Computed values

Crystal; Symmetry; Case; Method; Remark; Result
Pt5Ag3; C2/m; Cu substituting for Ag (site 1 of 2), 1 in 9; HISS; -; electronic density of states near the Fermi level (within about 0.4 eV) 0.545 states/eV per atom
orthorhombic Ni1 Zr3; Cmcm, no. 63; (110) slab, film thickness 12.3 Å; DFT-PBEsol; -; electronic density of states near the Fermi level (within about 0.2 eV) 1.013 states/eV per atom
monoclinic Ge4 S1 Se3; P2₁/m, no. 11; atomically thin sheet, 2-layer-thick film; DFT (LDA); -; direction-averaged hole mass mh (harmonic mean) 0.405 m_0
BaRh2Zn2; I4/mmm; (100) surface, 4.5 Å film; HISS; -; work function 3.44 eV
orthorhombic bismuth manganese trioxide; -; (100) slab, film thickness 8.4 Å; DFT-r2SCAN; -; "mean nearest-neighbour (NN) spacing 1.986 Å; film thickness t from the outermost nuclear positions 7.503 Å; minimum interatomic distance 1.825 Å"
triclinic Al3 As3 Ga5 P5; P1, no. 1; V_Ga[0] (site 3 of 5), 32 atoms/cell; r²SCAN+D4; doubtful: the moment doesn't fit the electron count, so bands are partly filled on this k-mesh; "net magnetic moment of the simulation cell (spin only) 0.565 μB; maximum spin magnetic moment on a single atom 0.090 μB"
monoclinic Cu4 In3 O8 Sc1; P2/m, no. 10; P_O (site 2 of 4), 1 of 16 replaced; DFT-PBEsol; doubtful: the moment doesn't fit the electron count, so bands are partly filled on this k-mesh; "net magnetic moment of the simulation cell (spin only) 0.877 μB; maximum spin magnetic moment on a single atom 0.156 μB"
monoclinic Ag3 Mg1; C2/m, no. 12; Mg_Ag[0] (site 3 of 3), 32 atoms/cell; DFT-PBEsol; -; electronic density of states near the Fermi level (within about 0.4 eV) 0.268 states/eV per atom
monoclinic C1 Mo1 N1 Ru1 V2; C2, no. 5; -; MVS; -; computed energy band gap 0.00 eV
LaScPt2Zn; I-4m2; (100) surface, 4.1 Å film; DFT-PBEsol; -; work function 3.39 eV
monoclinic Si7 Sn1; P2₁/m, no. 11; Al_Sn, 12.5% Al-doped; GFN1-xTB (tight binding); -; electronic density of states near the Fermi level (within about 0.4 eV) 0.144 states/eV per atom
rhombohedral O6 Ti1 V3; R3m, no. 160; Mg_V (site 1 of 3), 1 of 9 replaced; r²SCAN+rVV10; doubtful: it includes the strain energy of another functional's geometry; energy of substitution -0.79 eV
rhombohedral Co1 Fe4 Ga2; R3̄m, no. 166; (0001) slab, film thickness 11.6 Å; DFT-PBEsol; -; work function 4.38 eV
MgSc3S; Pm-3m; Mn substituting for Mg, 1 in 8; BLYP; doubtful: it includes the strain energy of another functional's geometry; energy of substitution 1.08 eV
tetragonal Pd2 Rh1 V2; I4/mmm, no. 139; -; DFT-HSE06; -; computed energy band gap 0.00 eV
Ti8Si2C3N; Cm; -; DFT (LDA); -; ΔEf -1.06 eV per atom